Q: What does r2SCAN give for vanadium at the Nb position (8-fold site) in InRu₄Nb₃ [R3̄m] (substituted fraction x = 1/12)?
A: The D(E) averaged from about 0.4 eV below to about 0.4 eV above E_F is 0.824 states/eV per atom, the spin polarisation in the vicinity of the Fermi level is 21.91 %, the total magnetization of the cell is 4.286 μ_B and the maximum spin magnetic moment on a single atom is 1.704 μ_B.

Task: estimate the BEEF-vdW result for the (010) surface plane of Tl₂Ag₂USe₄ [C2/m] (t_film = 4.2 Å).
Answer: IP 5.2 eV

Task: estimate the PET-OMat-S (machine-learned potential) result for the (112̄0) surface plane of Y₂PTe [P6₃/mmc] (t_film = 10.1 Å).
Answer: γ_surf 1.1 J m⁻²

Task: estimate the HISS result for W at the Sb position in Li₃SbS₄ [I4̄2m] (substituted fraction x = 1/8).
Answer: calculated widest DOS gap near the Fermi level E_F 2.027 eV, calculated electronic gap between occupied and empty levels 1.761 eV, total magnetization of the cell 1 μ_B and maximum spin magnetic moment on a single atom 0.594 μ_B

Task: estimate the r2SCAN result for HgMgSi₂P₄ [I4̄] (remark: doubtful).
Answer: hole conductivity effective mass (directional harmonic mean) 0.392 m0

Task: estimate the MS0 result for Ta at the Ca position (site 3 of 3) in ordered Sr₀.₂₅Ca₀.₇₅Cu [P3m1] (substituted fraction x = 1/12) (remark: doubtful: it includes the strain energy of another functional's geometry).
Answer: energy of substitution 2.9 eV

Task: estimate the PBEsol result for the (100) surface of BaMnRuP2 [I-4m2] (5.8 Å film).
Answer: work function Φ 3.8 eV

Q: What does r2SCAN+D3(BJ)+SOC give for P substituting for S (site 6 of 6) in NbSnS3Se [P3m1] (1 in 18)?
A: The energy of substitution is 1.4 eV.

Q: What does OFR2 give for Al₃Ru₂ [I4/mmm]?
A: The D(E) averaged from about 0.4 eV below to about 0.4 eV above E_F is 0.324 states/eV per atom.

Q: What does HSE06 give for RbCs₂I₃ [Immm]?
A: The calculated energy gap is 4.8 eV.

Task: estimate the HSE06 result for Ta at the Nb position (site 2 of 2) in Nb₃Ca₂O₈ [C2/m] (substituted fraction x = 1/6) (remark: doubtful: it includes the strain energy of another functional's geometry).
Answer: energy of substitution -0.8 eV

Q: What does N12 give for GaTi₅Sb₂ [I4/mcm]?
A: The D(E) averaged from about 0.4 eV below to about 0.4 eV above E_F is 0.998 states/eV per atom.

Task: estimate the r2SCAN result for Rb at the Ba position in Zn₄Ba₄N [I4/mmm] (substituted fraction x = 1/16).
Answer: unit-cell parameter a 7.940 angstrom, unit cell dimension c 8.692 angstrom, mean nearest-neighbor distance d_NN of the dopant site 3.122 angstrom and per-atom volume change ΔV/V_0 0.791 %

Q: What does optPBE-vdW give for Ge3Si6C [R3m] (remark: doubtful: it includes the strain energy of another functional's geometry)?
A: The ΔH_f is 0.2 eV atom⁻¹.

Task: estimate the PBEsol result for RhLaGeO [P4/nmm].
Answer: ΔH_f -2.0 eV atom⁻¹

Q: What does r2SCAN give for the (010) surface plane of BiAuO₂ [P2₁/m] (t_film = 10.9 Å)?
A: The electron affinity χ is 3.4 eV.

Task: estimate the r2SCAN result for neutral P on the Ni site (next to 2 Ge and 2 P) in Ni₄La₂GeP₃ [P4mm] (supercell of 30 atoms).
Answer: D(E) averaged from about 0.4 eV below to about 0.4 eV above E_F 0.432 states/eV per atom

Q: What does MS-PBEl give for W at the Cd position in CdAs₂ [I4₁22] (substituted fraction x = 1/8) (remark: doubtful: it includes the strain energy of another functional's geometry)?
A: The energy of substitution is 3.8 eV.

Q: What does r2SCAN give for Cd at the Ca position in CuCaBN [P4/nmm] (substituted fraction x = 1/8)?
A: The unit-cell parameter a is 3.508 angstrom, the unit cell dimension c is 7.886 angstrom, the mean dopant-site bond length (CN = 5) is 2.473 angstrom and the per-atom volume change ΔV/V_0 is -0.539 %.

Task: estimate the TASK result for the (112̄0) surface plane of B₅SbAs₄ [R3m] (t_film = 6.9 Å).
Answer: IP 5.1 eV

Q: What does r2SCAN+D3(BJ) give for a neutral vacant C site (2-fold site) in H₈CdC₄N₆S₄ [P1̄] (pure-element reservoirs, 46-atom supercell)?
A: The E_f is 1.8 eV.

Task: estimate the MN12-SX result for Sc₂GeSb₂Te₇ [P3̄m1].
Answer: calculated widest DOS gap near the Fermi level E_F 0.793 eV and calculated electronic gap between occupied and empty levels 0.793 eV

Q: What does HSE06 give for P at the O position (site 2 of 4) in carlfriesite (CaTe₃O₈) (substituted fraction x = 1/16)?
A: The unit-cell parameter a is 13.06 angstrom, the b lattice parameter is 5.827 angstrom, the unit cell dimension c is 11.39 angstrom, the mean nearest-neighbor distance d_NN of the dopant site is 1.600 angstrom and the per-atom volume change ΔV/V_0 is 10.65 %.

Q: What does LDA give for MnGeS4 [C2/m]?
A: The D(E) averaged from about 0.2 eV below to about 0.2 eV above E_F is 0.340 states/eV per atom, the spin polarisation in the vicinity of the Fermi level is 9.44 % and the maximum spin magnetic moment on a single atom is 2.593 μ_B.